Crystal  System  Theory  Remark  Result
a-HfO2 with an OH site density of 6.7 sites/nm²  SiH3Cl adsorbed, cell footprint 1.19 nm²  transition-state theory on rev-vdW-DF2//r²SCAN+rVV10  not checked against measurements; one patch of a glass that a learned potential made  log10 of the molecular desorption rate constant in s⁻¹ at 150 °C 12.1
clean Mo(110)  reaction CoCp2 → C10H9Co* + H* (by C-H scission; CoCp2 = bis(cyclopentadienyl)cobalt), 10 Pa gas pressure, 1.12 nm² cell  transition-state theory on rev-vdW-DF2//r²SCAN+rVV10  this method missed its lab check on sticking probabilities; crowded by its periodic images; the adsorbed molecule has a nearly broken bond  log₁₀ of the net reaction rate per surface site (s⁻¹) at 150 °C, side reactions ignored 4.3; log₁₀ of the net reaction rate per surface site (s⁻¹) at 250 °C, side reactions ignored 4.2; log₁₀ of the net reaction rate per surface site (s⁻¹) at 350 °C, side reactions ignored 4.2; log₁₀ of the net reaction rate per surface site (s⁻¹) at 450 °C, side reactions ignored 4.2
TiN(111), with a full layer of O in the places of the next N, and H on one O in three  reaction C5H13O2Si* + H2 → C5H14O2Si + H* at a full inhibitor layer of trimethoxy(propyl)silane (bound by Si(nPr)(OMe)3 + H* → SiC5H13O2* + CH4O; 1.8 per nm²), 1.62 nm² cell, gas at 10 Pa  transition-state theory on rev-vdW-DF2//r²SCAN+rVV10  r2SCAN+rVV10 missed its lab check on layers' densities and losses; a lower path may exist; with estimated vibrations  log₁₀ of the net reaction rate per surface site (s⁻¹) at 150 °C, side reactions ignored -30.6; log₁₀ of the net reaction rate per surface site (s⁻¹) at 250 °C, side reactions ignored -24.2; log₁₀ of the net reaction rate per surface site (s⁻¹) at 350 °C, side reactions ignored -19.9; log₁₀ of the net reaction rate per surface site (s⁻¹) at 450 °C, side reactions ignored -16.8
Si(100)-(2×1), with one OH and one H on each dimer, and every OH on the same side of the row  reaction Ru(tmm)(CO)3 → Ru(tmm)(CO)2* + CO (Ru(tmm)(CO)3 = tricarbonyl(trimethylenemethane)ruthenium), 1.18 nm² cell  ωB97M-V//r²SCAN+rVV10  not checked against measurements  ΔE, separated reactants → adsorbed products 0.52 eV; overall energy change of reaction from isolated reactants to isolated products 0.72 eV; ΔE_des (gaseous product) 0.19 eV
clean Cu(111)  reaction Ru(EtCp)2 → C14H17Ru* + H* (by C-H scission; Ru(EtCp)2 = bis(ethylcyclopentadienyl)ruthenium) at a full inhibitor layer of 1,2-ethanedithiol (bound by ethanedithiol → C2H5S2* + ½ H2; 6.1 per nm²), 10 Pa gas pressure, 1.48 nm² cell  transition-state theory on optB88-vdW//r²SCAN+rVV10  not checked against measurements; a surface atom is drawn up, over an unknown barrier; from a constrained structure, not a true saddle; with estimated vibrations  log10 of the surface reaction rate constant relative to the adsorbed state, k in s⁻¹, T = 250 °C -10.3
methylated a-SiO2 (SiOCH model) with 2.8 Si-CH3 and 1.4 OH per nm²  reaction O-[C3H9Si]* + Cu(hfac)2 → O-Cu(hfac)* + [C3H9Si]hfac (Cu(hfac)2 = bis(hexafluoroacetylacetonato)copper) at a full inhibitor layer of (dimethylamino)trimethylsilane (bound by SiMe3(NMe2) + H* → SiC3H9* + C2H7N; 0.7 per nm²), cell footprint 1.45 nm²  rev-vdW-DF2//r²SCAN+rVV10  not checked against measurements; an unconfirmed saddle; one patch of a glass that a learned potential made; the slab may have a lower form  TS energy relative to separated reactants 1.20 eV
clean Ru(0001)  reaction Ru(EtCp)2 → C14H17Ru* + H* (by C-H scission; Ru(EtCp)2 = bis(ethylcyclopentadienyl)ruthenium) at a full inhibitor layer of 1,3-diisopropylimidazol-2-ylidene (bound by IiPr → C9H15N2* + ½ H2; 1.9 per nm²), 10 Pa gas pressure, 1.57 nm² cell  transition-state theory on optB88-vdW//r²SCAN+rVV10  not checked against measurements; with estimated vibrations  Arrhenius activation energy for reaction from the adsorbed state (250 °C) 1.23 eV; log10 of the surface reaction rate constant relative to the adsorbed state, k in s⁻¹, T = 250 °C 0.9; log10(k_−1/s⁻¹) for the reverse step at 250 °C 8.8; log10 of the reactive sticking probability at 250 °C -9.8
amorphous Al2O3 at 7.2 OH·nm⁻² bearing the O-Co(C5H5)* species left when Cp2Co reacts with O-H* and gives off C5H6  reaction Co(C5H5)* + H2 → CoH* + CpH, cell footprint 1.11 nm²  rev-vdW-DF2//r²SCAN+rVV10  not checked against measurements; a spin crossing wasn't calculated; its electronic state is in doubt; one patch of a glass that a learned potential made; the precursor's own reaction is doubtful; the reference surface isn't in its lowest form; the reference surface relaxed to a lower form; the slab has a lower form; the surface rearranged as it relaxed  TS energy relative to separated reactants 0.09 eV
amorphous MoO3 with 4.1 OH per nm² (a model of molybdenum's native oxide), carrying the product of Ru(PhEt)(Et-chd) → Ru(PhEt)* + Et-chd  reaction Ru(PhEt)* + H2 → Ru(H2)* + PhEt, cell footprint 1.46 nm²  rev-vdW-DF2//r²SCAN+rVV10  not checked against measurements; a lower path may exist; a structure isn't fully relaxed; from a constrained structure, not a true saddle; includes a rearrangement of the surface; its electronic state is in doubt; one patch of a glass that a learned potential made; the precursor's own reaction is doubtful  activation barrier from the adsorbed state 0.69 eV
amorphous Si3N4 with 4.3 NH2 and 4.3 NH per nm², carrying the product of RuCpEt(CO)2 → RuC9H10O2* (with new covalent bonds)  H2 adsorbed, cell footprint 1.16 nm²  r²SCAN+rVV10  not checked against measurements; one patch of a glass that a learned potential made; the reference surface relaxed to a lower form; the slab has a lower form  energy of molecular adsorption, with negative values meaning bound -0.08 eV
clean W(110)  HfCl4 adsorbed on a full inhibitor layer of octylphosphonic acid (bound by OctPO3H2 → PC8H18O3* + ½ H2; 5.4 per nm²), cell footprint 1.48 nm²  r²SCAN+rVV10  -  d_min(Hf_molecule–H_inhibitor) 3.17 angstrom; precursor Hf height relative to the top of the undisturbed layer (highest heavy atom) 1.5 angstrom; net Bader charge of the adsorbed molecule -0.10 e
wurtzite CoO(0001) with 5.7 bridging OH per nm² (a model of native cobalt oxide)  reaction [C4H9O3P]H* + Ru(EtCp)2 → [C4H9O3P]Ru(EtCp)* + EtCpH (Ru(EtCp)2 = bis(ethylcyclopentadienyl)ruthenium) at a full inhibitor layer of butylphosphonic acid (bound by BuPO3H2 → PC4H10O3* + H*; 2.8 per nm²), 10 Pa gas pressure, 1.40 nm² cell  transition-state theory on rev-vdW-DF2//r²SCAN+rVV10  not checked against measurements; the separated products may be too high; this method nearly closes the oxide's gap; with estimated vibrations  Arrhenius activation energy for product desorption into the gas phase at 250 °C 1.43 eV; log10 of the desorption rate constant of the gaseous product in s⁻¹ at 250 °C 5.2